Calculated properties

Crystal; Symmetry; Theory; Remark; Highest-frequency Γ mode without LO–TO splitting [cm^-1]
orthorhombic C2H7N4NaO2; Pnma; r²SCAN+rVV10; "has imaginary modes; without LO-TO splitting"; 3578
Ag3NbTe2Se2; Cmm2; r²SCAN+rVV10; without LO-TO splitting; 284
trigonal BaGaSnH; P3m1; r²SCAN; without LO-TO splitting; 1229
olivine-type Ca2SiS4; -; r²SCAN; without LO-TO splitting; 539
hexagonal Li10N3Br; P-6m2; r²SCAN; "has imaginary modes; without LO-TO splitting"; 696
trigonal MgVAsO6; P-31c; r²SCAN; "has imaginary modes; without LO-TO splitting"; 749
orthorhombic Sr2Si5N8; Pmn2_1; r²SCAN; without LO-TO splitting; 1159
monoclinic CuInMo2O8; C2/c; r²SCAN; without LO-TO splitting; 837
orthorhombic MgMo2O5; Cmcm; r²SCAN+U; without LO-TO splitting; 750
PdO2; R-3m; r²SCAN+rVV10; without LO-TO splitting; 597
monoclinic ZrSi2O6; C2/c; r²SCAN; without LO-TO splitting; 1110
cubic Pt2ZrIn; Fm-3m; r²SCAN; "has imaginary modes; without LO-TO splitting"; 164
tetragonal SrCaF4; I4_1/amd; r²SCAN; without LO-TO splitting; 376
orthorhombic Na3NpO4(OH)2; Fdd2; r²SCAN; without LO-TO splitting; 3665
trigonal Rb3Sb2Br9; P-3m1; r²SCAN+rVV10; "has imaginary modes; without LO-TO splitting"; 215
monoclinic YAgTeSe; P2_1; r²SCAN+rVV10; without LO-TO splitting; 185
Tl2TeI6; P21/c; r²SCAN+rVV10; without LO-TO splitting; 152
monoclinic CaHPO3·H2O; P2_1/c; r²SCAN+rVV10; without LO-TO splitting; 3448
sodalite-type Li4Al3Ge3O12Br; -; r²SCAN; without LO-TO splitting; 913
ZnSiAsP; Cc; r²SCAN; without LO-TO splitting; 477
Ca4PdO6; R-3c; r²SCAN; without LO-TO splitting; 600
BaY2GeN4; Cmcm; r²SCAN; without LO-TO splitting; 788
monoclinic KRe2O4F7; P2/c; r²SCAN+rVV10; without LO-TO splitting; 1069
cubic Pb2Hg4O(NO3)6; Fd-3m; r²SCAN; without LO-TO splitting; 1421
orthorhombic Sr3Cu2O5; Immm; r²SCAN; without LO-TO splitting; 524
EuBr2; P4/n; r²SCAN+rVV10; without LO-TO splitting; 162
CrSbO5; C2/c; r²SCAN+U; without LO-TO splitting; 926
orthorhombic Ba2BN2F; Pnma; r²SCAN; without LO-TO splitting; 1746
rhombohedral GeP2Se6; R3; r²SCAN+rVV10; without LO-TO splitting; 471
monoclinic NaMoP2O7; P2_1/c; r²SCAN+U; without LO-TO splitting; 1257
K2ReF8; Pnma; r²SCAN; without LO-TO splitting; 649
cubic BiRhSe; P2_13; r²SCAN; without LO-TO splitting; 220